Simulation summary

| crystal | symmetry | system | theory | remark | formation enthalpy [eV] |
|---|---|---|---|---|---|
| HfZrNb2S8 | #12 | neutral niobium on the sulfur site (site 4 of 4), 24-atom cell, from the pure elements | r2SCAN+D3(BJ) | - | 3.2 |
| Pd4CuAl3 | #123 | neutral vacant palladium site (8-fold site), 32-atom cell, from the pure elements | HSE06 | doubtful: it includes the strain energy of another functional's geometry | 2.0 |
| Fe2AlGe | #221 | neutral aluminum on the iron site, 32-atom cell, from the pure elements | PBEsol | - | 1.2 |
| Ba2SrCaO4 | #10 | neutral vacant calcium site, 32-atom cell, from the pure elements | r2SCAN | - | 7.8 |